First-principles data

Calculations on Hf4Mo in R-3m, rhombohedral with SCAN+rVV10 yield a DOS within ~0.2 eV of E_F of 0.779 states/eV per atom.
With PBEsol, we obtain for MoCo in P4/mmm (-1% biaxial strain in the (001) plane) a DOS within ~0.2 eV of E_F of 0.609 states/eV per atom, an avg. Fermi velocity v_F of 5.630 10⁵ m/s, an E_strained − E_unstrained of 4.131 meV/atom and an average in-plane normal stress (+ tensile, − compressive) of -5.116 GPa.
Calculations on MgCdInBi in Pmmm, orthorhombic (uniaxial strain ε = -0.8% along [001]) with mBEEF yield a DOS within ~0.2 eV of E_F of 0.390 states/eV per atom and an avg. Fermi velocity v_F of 9.844 10⁵ m/s.
Calculations on Mo5As2P3 in P-6m2 with PBEsol yield a DOS within ~0.2 eV of E_F of 0.448 states/eV per atom, a polycrystalline shear modulus in the Voigt-Reuss-Hill approximation of 131.3 GPa, a Hill-averaged Young's modulus of 329.4 GPa, an elastic constant C11 of 333.6 GPa, an elastic constant C12 of 127.0 GPa and an elastic constant C13 of 165.3 GPa.
With LDA, we obtain for CuYSn in P6_3mc, hexagonal a DOS within ~0.2 eV of E_F of 0.164 states/eV per atom.
Calculations on NiCu2Al in F-43m, cubic (constrained to the PtCu2Al lattice) with vdW-DF-C09 yield a DOS within ~0.2 eV of E_F of 0.433 states/eV per atom, an avg. Fermi velocity v_F of 7.756 10⁵ m/s and a largest atomic spin magnetic moment of 0.000 μ_B.
Calculations on Nb8Ag in I4/mmm, tetragonal with MVS yield a DOS within ~0.2 eV of E_F of 0.935 states/eV per atom.
With r2SCAN, we obtain for Pt2AgGa in I4/mmm, tetragonal a DOS within ~0.2 eV of E_F of 0.249 states/eV per atom and an avg. Fermi velocity v_F of 10.44 10⁵ m/s.
Calculations on Ir2Au5 in C2/m, monoclinic with r2SCAN yield a DOS within ~0.2 eV of E_F of 0.822 states/eV per atom.
Calculations on CuInAg in P2_1/m, monoclinic with optB86b-vdW yield a DOS within ~0.2 eV of E_F of 0.258 states/eV per atom.
With WC, we obtain for BaSrAl4 in Imm2 a DOS within ~0.2 eV of E_F of 0.187 states/eV per atom.
With LDA, we obtain for Ir5In in P-62m, hexagonal a DOS within ~0.2 eV of E_F of 0.913 states/eV per atom.
Calculations on ScRhAu2 in P4/mmm, tetragonal with PBEsol yield a DOS within ~0.2 eV of E_F of 0.167 states/eV per atom, a direction-averaged ω_p of 2.783 eV, an ab-plane unscreened plasma frequency of 2.912 eV, a Drude plasma energy ħω_p along the c axis of 2.506 eV, a ρ × λ (directional average) of 36.75 10⁻¹⁶ Ω m² and a resistivity–mean free path product in the basal plane of 31.39 10⁻¹⁶ Ω m².
With v2-sregTM, we obtain for LaYNiCu in Amm2 a DOS within ~0.2 eV of E_F of 0.870 states/eV per atom.
Calculations on MgTi4InN2 in P-6m2, hexagonal with r2SCAN yield a DOS within ~0.2 eV of E_F of 0.556 states/eV per atom.
With LDA, we obtain for WRu2Zn in Fm-3m (at 10 GPa) a DOS within ~0.2 eV of E_F of 0.162 states/eV per atom and an avg. Fermi velocity v_F of 5.511 10⁵ m/s.
Calculations on Sn4PbGeSi2 in Cm (+3% biaxial strain in the (001) plane) with PBEsol yield a DOS within ~0.2 eV of E_F of 0.168 states/eV per atom, an E_strained − E_unstrained of 12.31 meV/atom and an average in-plane normal stress (+ tensile, − compressive) of 2.114 GPa.
Calculations on CSi3 in P-6m2, hexagonal (+1.5% (0001) biaxial strain) with GFN1-xTB (tight binding) yield a DOS within ~0.2 eV of E_F of 0.062 states/eV per atom, an E_strained − E_unstrained of 4.678 meV/atom and an average in-plane normal stress (+ tensile, − compressive) of 3.180 GPa.
With r2SCAN, we obtain for VSiC2 in Pmn2_1, orthorhombic (constrained to the WSiC2 lattice) a DOS within ~0.2 eV of E_F of 0.476 states/eV per atom, a spin polarisation of the electronic states near the Fermi level of 82.99 % and a largest atomic spin magnetic moment of 0.836 μ_B.
Calculations on ordered GaSb0.75As0.25 in P3m1, trigonal with LDA yield a DOS within ~0.2 eV of E_F of 0.036 states/eV per atom.
With HSE03, we obtain for Hf2Zn2Sn in Cmmm, orthorhombic a DOS within ~0.2 eV of E_F of 0.436 states/eV per atom.
With N12, we obtain for Zr2GaC in P63/mmc a DOS within ~0.2 eV of E_F of 0.342 states/eV per atom and a ΔE relative to R3m of -26.11 meV/atom.
With optB88-vdW, we obtain for HfMoB2 in Amm2, orthorhombic (constrained to the TaMoB2 lattice) a DOS within ~0.2 eV of E_F of 0.152 states/eV per atom and an avg. Fermi velocity v_F of 4.432 10⁵ m/s.
With HSE06, we obtain for NbAg4 in I4/m, tetragonal (-1% (001) biaxial strain) a DOS within ~0.2 eV of E_F of 0.639 states/eV per atom, an E_strained − E_unstrained of 1.007 meV/atom and an average in-plane normal stress (+ tensile, − compressive) of -1.075 GPa.